Calculated properties

Within r²SCAN, melilite-type ZnSr₂Ge₂OS₆ is found to have a m* of holes parallel to the (001) plane of 1.9 mₑ and a hole effective mass along c of 4.5 mₑ.
FrAsTeO6 (P312) was studied in r²SCAN, where its m* of holes parallel to the (001) plane equals 3.2 mₑ and its hole effective mass along c equals 2.3 mₑ.
Within r2SCAN+rVV10, C₁₆H₂₈Mg₃N₂O₂₄ (P1̄) is found to have a hole effective mass at 4° from the c axis of 9.2 mₑ.
Cs2Cu2SeS (Amm2) was studied in r2SCAN+rVV10, where its hole effective mass along a equals 0.24 mₑ and its mh* along b equals 5.0 mₑ.